At the r2SCAN level, CrTiNa$_2$Te$_4$ (P2/m, No. 10) shows a net moment of 0.50 μB per atom.
According to HSE06, CaCu4Sb2 (R-3m) has a density of states within about 0.2 eV of the Fermi level of 0.151 states/eV per atom.
At the r2SCAN level, ordered Hg$_{0.4}$Zn$_{0.6}$S (R3m, No. 160) shows an energy of formation of -0.65 eV per atom.
At the PET-MAD-S 1.6 (machine-learned potential) level, ordered Sn$_{0.125}$Si$_{0.875}$ (R3m, No. 160) (ε$_{biax}$ = -2% in the (0001) plane) shows an energy relative to the unstrained cell of 9.818 meV/atom and a mean in-plane stress, positive in tension of -3.717 GPa.
According to LDA, In$_2$NiPd (Fm-3m, No. 225) has a volume of 15.7 Å³ per atom.
At the r2SCAN level, AlFeMnW (F-43m, No. 216) (ε$_{biax}$ = +1% in the (001) plane) shows a density of states within about 0.2 eV of the Fermi level of 0.143 states/eV per atom, an energy relative to the unstrained cell of 3.985 meV/atom and a mean in-plane stress, positive in tension of 5.134 GPa.
At the PET-MAD-S 1.6 (machine-learned potential) level, K2SrMgP2 (P-4m2) (remark: without LO-TO splitting) shows a top optical phonon of 277 cm⁻¹.
According to PBEsol, Pd$_2$TiTa (P4mm, No. 99) has a volume of 15.6 Å³ per atom.
According to HSE12s+SOC, Sb$_2$AsS$_2$ (C2/m, No. 12) (at 3 GPa) has a calculated smallest direct gap of 0.488 eV.
At the HSEsol level, Pd$_3$Pt$_4$Si (I4/mmm, No. 139) ([110], [001] shear strain component = +1.12%) shows a density of states within about 0.2 eV of the Fermi level of 0.709 states/eV per atom, an energy relative to the unstrained cell of 0.452 meV/atom and a shear stress of 0.891 GPa.
According to r²SCAN+rVV10, RuOF (P3m1, No. 156) has an energy of formation of -1.19 eV per atom.
According to PBEsol, zircon-type VScO$_4$ has a lowest optical phonon at the zone centre (negative if imaginary) of 100.0 cm⁻¹, a mean lattice thermal conductivity at 300 K of 3.687 W/(m K), a lattice thermal conductivity across the c axis at 300 K of 3.765 W/(m K), a lattice thermal conductivity along the c axis at 300 K of 3.530 W/(m K) and a mean lattice thermal conductivity at 300 K with a single isotope of each element of 3.689 W/(m K).
At the HSE06 level, NbTa$_2$N$_3$ (Amm2, No. 38) (remark: doubtful: it includes the strain energy of another functional's geometry) shows an energy of formation of -1.29 eV per atom.
At the r2SCAN level, Zn$_3$MgS$_3$Se (Amm2, No. 38) (ε$_{biax}$ = -1% in the (001) plane) shows a calculated band gap of 2.49 eV.
According to r2SCAN, GaLiRb$_2$F$_6$ (Fm-3m, No. 225) has an energy of formation of -3.09 eV per atom.
According to r2SCAN, PbGe$_2$ (C2/m, No. 12) has a density of states within about 0.4 eV of the Fermi level of 0.254 states/eV per atom and a highest zone-centre vibration of the computed cell of 271.1 cm⁻¹.
According to HSEsol, elpasolite-type AgKCs$_2$F$_6$ (remark: doubtful: the cells may be in different spin or electronic states, so their differences needn't come from the stated change; without LO-TO splitting) has a top optical phonon of 495 cm⁻¹.
At the r2SCAN level, ScPS2 (Cm) shows a hole mass (harmonic mean over directions) of 0.950 m_e, a shear modulus (Hill average) of 13.80 GPa, a Young's modulus (Hill average) of 34.52 GPa, a Poisson's ratio (Hill average) of 0.251 and a longitudinal speed of sound in a polycrystal of 4.138 km/s.
At the LDA level, HfRhNiCu (Pmmm) shows a volume of 13.2 Å³ per atom.
At the rigid-ion Morse (force field) level, CuAlSn2O6 (R3) (at 8 GPa) shows a lowest optical phonon at the zone centre (negative if imaginary) of 106.3 cm⁻¹.
At the rVV10 level, SnPbSeTe (Pmc21) shows an energy of formation of -0.40 eV per atom.
According to GFN1-xTB (tight binding), Si$_2$Ge$_3$C (Imm2, No. 44) (at 5 GPa) (remark: without LO-TO splitting) has a top optical phonon of 541 cm⁻¹.
At the WC level, BaHSI (P63mc) shows an energy of formation of -1.51 eV per atom.
According to r2SCAN, GaGe$_2$Sb (I-42d, No. 122) (remark: without LO-TO splitting) has a top optical phonon of 276 cm⁻¹.